## clean monoclinic HfO2(001), ordered monolayer of the phosphonic acid C12H11O3P (R-PO(OH)2 → RPO3H* + H*, R = biphenyl-4-yl, H* on a surface anion), Γ = 2.53 molecules nm⁻², 2/cell
r2SCAN+rVV10 on rev-vdW-DF2 geometries results
remark: this kind of calculation missed its lab check; such changes were mostly too negative; protons moved, so the layer isn't quite the equation's product; includes a rearrangement of the surface
work function change upon coating (vacuum level shift, no band bending): -0.94 eV

## bare TiN(100), ordered monolayer of the amine C18H39N (R-NH2 → RNH2*, R = octadecyl), 3.2 molecules per nm², 2 per cell
r2SCAN+rVV10 on rev-vdW-DF2 geometries results
remark: this kind of calculation missed its lab check; such changes were mostly too negative
change in work function after coating (Δφ): -1.59 eV